DFT results

Q: What does HSE06 on r²SCAN geometries give for an O atom (bonded to 3 In and 1 Ga; to 2 In and 1 Ga without the defect; 3.44 Å from the defect) at interstitial H (charge -1; as a hydroxyl; nearest metals Zn at 2.4 Å, Zn at 2.6 Å, In at 2.8 Å, In at 2.8 Å and In at 2.9 Å) in amorphous InGaZnO4 (remark: such values missed their lab check; a learned potential made the glass; it may ionize in a larger cell; metals trap two of the electrons, and in HSE06 such forms are almost never as stable as charge +1)?
A: The quadrupole coupling C_Q of ¹⁷O is 2.31 MHz.